Calculations on ordered In0.5Ga0.5Se (P-6m2) with r²SCAN+rVV10 yield a net magnetization of 0.00 Bohr magnetons per atom.

With r²SCAN+rVV10, we obtain for PbBi2Te2Se2 (R-3m) a net magnetization of 0.00 Bohr magnetons per atom.

Calculations on Ac4Ge3 (I-43d) with r2SCAN yield a net magnetization of 0.00 Bohr magnetons per atom.

With r2SCAN, we obtain for ordered BaZr0.875Ti0.125O3 (Pm-3m) a net magnetization of 0.00 Bohr magnetons per atom.